Computed values

According to r2SCAN with spin–orbit coupling, Ag2InAlO4 (P-3m1, No. 164) (remark: The undoped crystal's own electrons and holes change the coefficient by 10 μV/K or more up to 10¹⁸ per cm³ at 900 K, and the second set's often at heavier doping and lower temperature too. Those values hang on the gap, and on giving electrons and holes the same relaxation time. r2SCAN usually makes a gap too narrow. HSE06 gives these bands a gap of 2.03 eV) has a undoped conductivity over relaxation time (600 K) of 0.00027 ×10¹⁸ per Ω m s.